trigonal cobalt vanadium germanide CoV₃Ge₂ (space group No. 156)
functional: r2SCAN meta-GGA
remark: doubtful
density of states within about 0.4 eV of the Fermi level: 0.671 states/eV per atom
spin polarisation near the Fermi level: 2.96 %
largest spin moment on one atom: 1.433 μB

orthorhombic MnBBiO (space group No. 26)
functional: TM
density of states within about 0.4 eV of the Fermi level: 0.376 states/eV per atom
largest spin moment on one atom: 3.557 μB

tetragonal ordered Ta₄CoAl₀.₅Ga₀.₅ (space group No. 89)
functional: mBEEF
density of states within about 0.4 eV of the Fermi level: 0.811 states/eV per atom

orthorhombic tungsten aluminum oxide WAlO₄ (space group No. 71)
functional: rSCAN
density of states within about 0.4 eV of the Fermi level: 0.322 states/eV per atom

trigonal W₃PtS₆Se₂ (space group No. 156)
functional: GFN1-xTB (tight binding)
density of states within about 0.4 eV of the Fermi level: 0.462 states/eV per atom

La4IrO7 (space group C2/m), at 4 GPa
functional: r2SCAN meta-GGA
density of states within about 0.4 eV of the Fermi level: 0.207 states/eV per atom

tetragonal titanium ruthenium nickel silicide Ti₂RuNi₂Si₅ (space group No. 107), ordering with I4mm symmetry, 56% of pairs unlike
functional: v2-sregTM
density of states within about 0.4 eV of the Fermi level: 0.470 states/eV per atom

orthorhombic Rh-In compound RhIn₂ (space group No. 62)
functional: WC
density of states within about 0.4 eV of the Fermi level: 0.383 states/eV per atom